Simulation summary

Formula  Symmetry  System  Functional  Average outward relaxation of the first-neighbor shell around the defect [Å]  Maximum change in position of a host atom [Å]
Ga5NAs4  Imm2  neutral As vacancy (site 2 of 2), 30-atom cell  r2SCAN meta-GGA  -0.192  0.645
trigonal Zr3PtNi2Zn3  P31m  neutral zirconium vacancy (V(Zr)), 27-atom simulation cell  r2SCAN meta-GGA  -0.155  2.264
orthorhombic TaAl2  Pnma  neutral aluminum vacancy (V(Al)) (site 1 of 2), 24-atom simulation cell  r2SCAN meta-GGA  -0.058  0.254
tetragonal LaZrAs  P4/nmm  neutral lanthanum-on-zirconium antisite defect (La(Zr)), 24-atom simulation cell  r2SCAN meta-GGA  0.102  0.145
triclinic RbAg3Br6  P1  neutral silver vacancy (V(Ag)) (site 1 of 3), 30-atom simulation cell  GGA-PBEsol  0.108  0.375
tetragonal Mn5FeNi4  P4/m  neutral manganese-on-nickel antisite defect (Mn(Ni)), 30-atom simulation cell  r2SCAN meta-GGA  0.021  0.153
tetragonal ordered Hf2Ge0.5Si0.5  I422  neutral germanium-on-silicon antisite defect (Ge(Si)), 24-atom simulation cell  r2SCAN meta-GGA  0.018  0.030
monoclinic KH3Cu2P2O8F2  C2/m  neutral oxygen vacancy (V(O)) (site 3 of 3), 36-atom simulation cell  r2SCAN meta-GGA  -0.339  0.866
cubic MoNi3  Pm-3n  neutral molybdenum vacancy (V(Mo)), 32-atom simulation cell  r2SCAN meta-GGA  0.019  0.028
hexagonal CrNi3  P6_3/mmc  neutral nickel-on-chromium antisite defect (Ni(Cr)), 24-atom simulation cell  r2SCAN meta-GGA  -0.009  0.022
tetragonal K2VFCl4  P4/mmm  neutral potassium vacancy (Vac(K)), 32-atom simulation cell  r2SCAN meta-GGA  0.007  0.213
ScTi4Rh5  P4/mmm  neutral Ti vacancy (14-fold site), 40-atom cell  r2SCAN meta-GGA  -0.045  0.150
tetragonal Nb5Ru3  P4/mmm  neutral niobium-on-ruthenium antisite defect (Nb(Ru)) (site 2 of 2), 32-atom simulation cell  r2SCAN meta-GGA  0.007  0.025
cubic Pd5Cu5B2  F-43m  neutral copper vacancy (V(Cu)) (14-fold site), 24-atom simulation cell  r2SCAN meta-GGA  -0.004  0.045
monoclinic Ba3TaSn2O9  P2/m  neutral oxygen vacancy (V(O)) (site 1 of 4), 30-atom simulation cell  r2SCAN meta-GGA  -0.067  0.231
orthorhombic TiWCoPt  Pmmm  neutral titanium vacancy (V(Ti)), 32-atom simulation cell  r2SCAN meta-GGA  -0.084  0.200
trigonal Zr3Ti3CoSe2  P31m  neutral cobalt-on-zirconium antisite defect (Co(Zr)), 27-atom simulation cell  r2SCAN meta-GGA  -0.025  0.372
orthorhombic CdZnGeO4  Cmcm  neutral zinc-on-cadmium antisite defect (Zn(Cd)), 28-atom simulation cell  r2SCAN meta-GGA  -0.093  0.101
triclinic In5GaSe3S3  P1  neutral selenium-on-sulfur antisite defect (Se(S)) (site 3 of 3), 36-atom simulation cell  r2SCAN+D3(BJ)  0.047  0.058
monoclinic In8Te3Se4S  Pm  neutral sulfur-on-tellurium antisite defect (S(Te)) (site 1 of 3), 32-atom simulation cell  r2SCAN+D3(BJ)  -0.084  0.129
Ga3SiCN3  Pm  neutral N-on-Ga antisite (site 1 of 3), 32-atom cell  HSE06 hybrid DFT  -0.046  0.380
MnCo2Sn  P4/mmm  neutral Sn vacancy, 32-atom cell  r2SCAN meta-GGA  -0.098  0.206
Ti2Sn3S8Se2  P3m1  neutral S vacancy (site 2 of 8), 45-atom cell  r2SCAN+D3(BJ)  0.023  0.680
IrNi3Si2  Pmc21  neutral Si vacancy (next to 4 Ir and 5 Ni), 24-atom cell  r2SCAN meta-GGA  -0.033  0.095